Computed values

With RPBE//r²SCAN+rVV10, we obtain for the reaction EtI → I* + C2H5* (EtI = iodoethane) on clean Mo(110) surface (A = 1.12 nm² per cell) (remark: not checked against measurements) a reaction energy (from the separated reactants to the adsorbed products) of -2.08 eV.

With RPBE//rev-vdW-DF2, we obtain for the reaction CHCHCHCCCHO* → CHCHCHCCCO* + H* on Ru(10-11) (remark: not checked against measurements) a reaction energy (each species adsorbed separately) of 0.17 eV.

Calculations on the reaction Hhfac* → hfac* + H* on Ir(211) (Hhfac: hexafluoroacetylacetone (enol), hfac: hexafluoroacetylacetonate) with r²SCAN+rVV10//rev-vdW-DF2 (remark: not checked against measurements) yield a reaction energy (each species adsorbed separately) of -0.41 eV.

With optB88-vdW//r²SCAN+rVV10, we obtain for the reaction MoCl5 → MoCl4* + Cl* on a-SiO₂ with an OH site density of 4.1 sites/nm² (A = 1.45 nm² per cell) (remark: not checked against measurements; one patch of a glass that a learned potential made; the slab has a lower form) a reaction energy (from the separated reactants to the adsorbed products) of -1.12 eV.

With ωB97M-V//r²SCAN+rVV10, we obtain for the reaction [C4H9N]H* + HfCp(NMe2)3 → [C4H9N]Hf(C5H5)(NMe2)2* + HNMe2 (HfCp(NMe2)3 = (cyclopentadienyl)tris(dimethylamido)hafnium) at a full inhibitor layer of butylamine (bound by BuNH2 + OH* → C4H10N* + H2O; 4.2 per nm²) on a-HfO₂ with an OH site density of 6.7 sites/nm² (A = 1.19 nm² per cell) (remark: not checked against measurements; one patch of a glass that a learned potential made) a reaction energy (from the separated reactants to the adsorbed products) of 0.97 eV and a reaction energy (from the separated reactants to the separated products) of 0.70 eV.

Calculations on the etch step (*Ge)2(*GeBr)GeBr → the surface without it + GeBr2(g) (GeBr2 leaving, with its neighbour's Br) on dimer-reconstructed Ge(100)-(2×1) surface with each dimer atom capped by one Br (surface area of 1.28 nm² per cell) with r²SCAN+rVV10 (remark: this method missed its lab check on desorption; for the first to leave a perfect terrace) yield a reaction energy (to the separated products) of 3.81 eV and a desorption energy of the gaseous product of 0.87 eV.

With r²SCAN+rVV10, we obtain for the reaction Ru(tmm)(CO)3 → Ru(tmm)(CO)2* + CO* (Ru(tmm)(CO)3 = tricarbonyl(trimethylenemethane)ruthenium) at a full inhibitor layer of aniline (bound by aniline → C6H6N* + H*; 2.7 per nm²), less one molecule per cell, on unpassivated (010)-oriented NiSi (Pnma axes, with b the smallest lattice constant) (A = 1.13 nm² per cell) (remark: not checked against measurements; other bonds change too; the slab has a lower form) a reaction energy (from the separated reactants to the adsorbed products) of -1.54 eV.

Calculations on the breakup of surface-bound HCOOH into adsorbed HCO and OH fragments on the (111) face of rhodium already carrying 3.0 CH₂CHCH₂ per square nanometer (in-plane cell area 1.01 nm²) with r²SCAN+rVV10//rev-vdW-DF2 (remark: not checked against measurements; the slab's lower magnetic state isn't used) yield a reaction energy (each species adsorbed separately) of -0.41 eV.

Calculations on the elementary step CH₂CHCHCH* + * → CHCHCHCH* + H* on C54-TiSi₂(111) with Si termination with optB88-vdW//rev-vdW-DF2 (remark: not checked against measurements; the surface itself rearranges) yield a reaction energy (each species adsorbed separately) of 0.14 eV.

Calculations on the reaction H(g) + H* → H2(g) (abstraction by a radical) at a surface Si atom on H-covered Si(001)-2×1, strained by +3.0% in its plane (2.51 nm² cell) with RPBE//r²SCAN+rVV10 (remark: not checked against measurements) yield a reaction energy (from the separated reactants to the separated products) of -1.24 eV, a reaction energy (from the separated reactants to the adsorbed products, before desorption) of -1.24 eV and a desorption energy of the gaseous product of 0.00 eV.

Calculations on the surface reaction CH₂CHCCH_ads → CHCHCCH_ads + H_ads on CoSi₂(110), Co/Si termination with rev-vdW-DF2 (remark: not checked against measurements) yield a reaction energy (each species adsorbed separately) of -0.10 eV.

Calculations on the reaction RuO4 → RuO3* + O* at a full inhibitor layer of 1,2,4-triazole (bound by triazole → C2H2N3* + ½ H2; 5.6 per nm²), less one molecule per cell, on bare TiN(100) (1.78 nm² cell) with r²SCAN+rVV10 (remark: not checked against measurements) yield a reaction energy (from the separated reactants to the adsorbed products) of -5.09 eV.